{"formula": "a-SiAlHfOx (Si:Al:Hf = 45:42:13)", "xc": "r²SCAN", "remark": "a learned potential made the glass", "static dielectric constant": 6.80}